DFT results

crystal & space group & case & functional & vacancy formation energy of the most electronegative element [eV] & ΔM$_{tot}$ per vacancy [μ_B] \\
\hline
Al4Ge3SiSe4 & Pm & neutral Se vacancy & r2SCAN+rVV10 & 4.08 & 0.00 \\